First-principles data

low-k organosilicate glass (SiCOH) with a 2:3 CH3:Si ratio (Si₂₇C₁₈O₄₅H₅₄ supercell), one N2 molecule, at one cell's bottleneck, centred 2 Å from the nearest atom of the undisturbed glass, closest contact N to H 2.61 Å, at the transition state | r2SCAN+rVV10 (remark: the glass is a bond-switching model; the top is approximate, as no saddle converged) | q_Bader(molecule): -0.02 e | internuclear distance of the molecule's bond: 1.112 angstrom | max. glass-atom displacement: 0.80 angstrom | deformation energy of the glass: 0.12 eV
α-cristobalite SiO₂ (101) with silanol number α_OH = 4.9 nm⁻² (single silanols), C atom (in C6H17HfN2Se; bonded to 3 H and C; one of 2 alike) of the adsorbed product of the step O-Hf(NEtMe)3* + H2Se → O-Hf(NEtMe)2(SeH)* + HNEtMe (earlier: Hf(NEtMe)4 binds at O-H and loses NEtMe as HNEtMe), coverage 0.61 per nm² | r2SCAN ΔSCF on r2SCAN+rVV10 geometries (remark: not checked against measurements; the product may have lower forms) | C 1s core-level shift vs. C bound to 3 H and another C in gas-phase TEMAH: -0.42 eV | initial-state part of the C 1s shift (relative to C bonded to 3 H and C in gaseous Hf(NEtMe)4): 0.20 eV | final-state (screening) part of the C 1s shift (relative to C bonded to 3 H and C in gaseous Hf(NEtMe)4): -0.62 eV
WF₅ + F⁻ channel of DEA to gaseous WF₆ | r2SCAN-D4//ωB97X-D3(BJ) (remark: not checked against measurements) | thermochemical onset at 0 K: 2.13 eV
aqueous cleavage of the Si-Si bond of SiH(OH)-SiH2 in the ring SiH(OH)(SiH2)4 (a cluster model of amorphous silicon) by OH⁻, 3 further explicit waters, etchant at 1 mol/L, direct path with no adduct | PBE0-D3(BJ)/SMD//B3LYP-D4 (remark: this method missed its lab check) | Gibbs free energy of association of the separated reactants into the reactant complex at 25 °C: -15.7 kJ/mol | Gibbs energy change ΔG at 25 °C on going from the separate reactants to the first transition state (in which Si–O forms, Si–Si breaks and H is transferred): 62.3 kJ/mol | ΔG of the intermediate vs. separated reactants (bond broken, new group bound to the center, 25 °C): -21.9 kJ/mol | Gibbs free energy of the second transition state (H transfer) relative to the separated reactants at 25 °C: -14.0 kJ/mol | ΔG_PC relative to isolated reactants (T = 25 °C): -91.5 kJ/mol
dissociation of adsorbed IrH into adsorbed Ir and H on Ir(111) | harmonic transition-state theory on RPBE//rev-vdW-DF2 | log10 k_f(200 °C) in s⁻¹: 8.5 | log10 k_f(300 °C) in s⁻¹: 9.3 | log10 k_f(400 °C) in s⁻¹: 9.9 | lg(k_rev/s⁻¹) at 300 °C, site-normalised, unit coverages: 10.6
TiAl (titanium aluminide) (space group #123), unsupported Ø 0.6 nm nanowire with [110] axial orientation, made, indices of the four-atom cell, 5 atoms per repeat, as Al3Ti2 | r2SCAN (remark: magnetic here, unlike the bulk, perhaps spuriously) | mean bond-length relaxation (d_relaxed − d_ideal)/d_ideal from the ideal cut: -2.0 % | maximum internuclear distance across the wire: 4.8 angstrom
the reaction Si2H6* → 2 SiH3* on Si-terminated ZrSi2(021) (axes c < a < b) | harmonic transition-state theory on optB88-vdW//rev-vdW-DF2 (remark: the same calculation in rev-vdW-DF2 missed its lab check on barriers; a pose with a barely broken bond is lower; DFT didn't follow the whole path) | log10 k_f(200 °C) in s⁻¹: 11.5 | log10 k_f(300 °C) in s⁻¹: 11.7 | log10 k_f(400 °C) in s⁻¹: 11.9
tetragonal (P42/nmc) HfO2, clamped to the polar phase's (011) plane at -3% biaxial strain, in its own lowest orientation | LDA (remark: not checked against measurements; the tetragonal cell is distorted, and is tetragonal only on average) | shortest axis of the pseudocubic unit cell: 5.027 angstrom | intermediate pseudo-cubic cell parameter: 5.077 angstrom | longest pseudocubic lattice parameter: 5.315 angstrom
4H-silicon carbide, interstitial H, 4H polytype, charge -1, atom: Si with 1 H at 1.79 Å and 4 C at 1.89 to 1.96 Å, 1.8 Å from the defect | HSE06 ΔSCF on r2SCAN geometries (remark: such values missed their lab check; the frozen core may make Si's shifts 10 to 20% too large) | Si 2p core-level shift relative to the same site in the perfect crystal: -0.51 eV | ΔE_B(Si 2p) relative to the perfect-crystal Si site average: -0.49 eV
H-covered 2×2 Al₀.₂₅Ga₀.₇₅N(0001) with adsorbed N adatoms, reaction Mg(C5H5)2(g) + H* → MgC5H5* + C5H6(g) (exchange with a surface group; the molecule's C atom bonds to the surface group's H atom, and the rest of the molecule stays on the surface) at a surface N adatom, 1.04 nm² cell | r2SCAN+rVV10 (remark: one random arrangement of the alloy) | zero-point correction to ΔE_rxn, from the separated reactants to the separated products: -0.04 eV
the reaction N2H4* → NH2NH* + H* on Mo(110) precovered with 8.9 Cl per nm², 1.12 nm² cell | rev-vdW-DF2 (remark: the barrier may be too high, as the path starts above the reactants' lowest state; the layer rearranges into a higher form than its reference, and a lower one may exist) | N–H distance in the transition state, breaking bond: 1.34 angstrom | magnitude of the imaginary frequency at the transition state in the rigid-slab approximation: 1275 cm-1 | q_Bader(ads) at the TS: -0.26 e | change in forward activation energy on including zero-point energy: -0.20 eV
Ru(CO)₃* → Ru(CO)₂* + CO* on Ru(0001) | harmonic transition-state theory on RPBE//rev-vdW-DF2 (remark: only an estimate, as no saddle converged) | log10 k_f(200 °C) in s⁻¹: 10.4 | log10 k_f(300 °C) in s⁻¹: 10.9 | log10 k_f(400 °C) in s⁻¹: 11.2 | lg(k_rev/s⁻¹) at 300 °C, site-normalised, unit coverages: 10.1
fluorinated (1̄11)-oriented slab of monoclinic HfO₂ with 18.3 × 10¹⁴ fluorine atoms per cm², reaction HfCl3* + F* + SiCl4(g) → HfCl4* + SiFCl3(g) at a top Hf atom (originally bonded to already come out onto the surface, 6.3 Å from its site, and has 6 F), in a rebuilt form of the surface, 1.31 nm² cell | HSE06-D3(BJ)//r2SCAN+rVV10 (remark: not checked against measurements; a state may be metastable; includes a rearrangement of the surface; the surface has many rebuilt forms, and lower ones may exist; the surface is metastable, as it has a lower form) | reaction energy of the ligand's uptake: -0.07 eV
the gas-phase reaction MoCpH(CO)3 + H2 → MoH2(CO)3 + CpH | r2SCAN-D4//PBE0-D3(BJ) (remark: not checked against measurements; the saddle lies below the separated products; oxidative addition wasn't searched) | one-step activation enthalpy at 298 K relative to the separated reactants: 235.1 kJ/mol
rutile titania, substitutional Al on the Ti site, charge +1, spin 1, about Cs symmetry, nucleus: Ti with 6 O at 1.84 to 2.15 Å, 2.15 Å from the atom with the most spin, mean of 2 alike | HSE06 | spin-up minus spin-down p occupation in the atom's PAW sphere: -0.003 electrons | N_d↑ − N_d↓ in the atom's PAW sphere: -0.018 electrons
polar orthorhombic Hf₀.₅Zr₀.₅O₂ (space group 29) with cation-site Gd at 6.25% and compensating O vacancies on 1.56% of the O sublattice, (111) film at 0% biaxial strain, one quasi-random Hf15Zr15Gd2O63 cell | PBEsol (remark: not checked against measurements) | ⟨ε^S⟩, static relative permittivity: 24.5 | film k value (static, out-of-plane, fixed strain): 24.2 | ε_∞ (mean): 5.26 | κ along the long axis a (static, fixed strain): 21.2 | strain-clamped static dielectric constant ε_bb: 26.3 | static dielectric constant along the polar c axis at fixed strain: 25.9